Calculated properties

Nb3V3Fe2 (Fmmm) by r²SCAN (remark: doubtful: it includes the strain energy of another functional's geometry) → energy of mixing ΔE_mix (reference states: Nb3Fe and V3Fe, both in space group P4/mmm) 157.4 meV/atom